DFT results

[r2SCAN+SOC] YIn₃ (P6₃/mmc, No. 194) (remark: doubtful): average DOS within approximately ±0.2 eV of the Fermi level = 0.402 states/eV per atom